{"compound": "ordered Mg0.5Zn0.5O", "space_group": "#156", "system": "+1% isotropic strain within the (0001) plane", "method": "DFT-LDA", "electron effective mass [m₀]": 0.24}
{"compound": "AlGa4InN6", "space_group": "#156", "method": "DFT (r2SCAN)", "electron effective mass [m₀]": 0.19}
{"compound": "Ti2CaBaO6", "space_group": "#123", "method": "DFT (PBE)", "electron effective mass [m₀]": 0.60}
{"compound": "Rb2MnTe2", "space_group": "Ibam", "system": "at 2 GPa", "method": "DFT (PBEsol)", "remark": "doubtful", "electron effective mass [m₀]": 4.42}
{"compound": "silicon dioxide", "space_group": "#33", "system": "shear strain of +1.5% between the [100] and [010] directions", "observed": "SiO2 (amorphous): electron mass = 0.5 m_e (film, tunnelling effective mass, thermally grown thin oxide, Fowler-Nordheim tunnelling)", "method": "DFT (PBEsol)", "electron effective mass [m₀]": 0.53}
{"compound": "rubidium aluminate", "space_group": "#227", "method": "DFT (PBE)", "electron effective mass [m₀]": 0.39}
{"compound": "BiAlO3", "space_group": "R32", "method": "DFT (PBE)", "electron effective mass [m₀]": 0.58}
{"compound": "K2NiF4-type strontium orthotitanate", "system": "pressurized to 8 GPa", "method": "WC", "remark": "doubtful", "electron effective mass [m₀]": 0.55}